calcium yttrium oxide (Ca9Y2O12) (No. 12) by r²SCANh => calculated lowest direct bandgap 5.04 eV, crystal density 3.67 g/cc, energy above the lowest-energy combination of other phases 50 meV per atom
FeNi4Zn2B2As (P4/mbm) by r2SCAN => formation energy -0.15 eV per atom
cesium copper telluride (CsCuTe) (No. 129) by HSE06+D3 => net magnetic moment μ 0.00 Bohr magnetons per atom
magnesium tungsten oxide (MgW5O16) (No. 7) by r²SCAN+U => crystal density 6.91 g/cc, energy above the lowest-energy combination of other phases 159 meV per atom
potassium scandium selenide (KSc17Se25) (No. 1) by r2SCAN => volume 23.9 Å3/atom
GeSSeSi2Te4 (No. 24) by the study of doping limits (r²SCAN+rVV10, against HSE06's band edges) => p-type doping limit above the VBM 0.10 eV, CBM energy minus n-type Fermi-level pinning energy -0.22 eV
AuO6SbW (010) (No. 15), on: cation by r²SCAN+U => E_ads(H2O) on a metal or metalloid ion -1.36 eV
Y4SbTe4 (I4/m), face: (0 0 1) by r2SCAN => contribution of {001} to the surface area of the equilibrium crystal shape (ECS) 33 %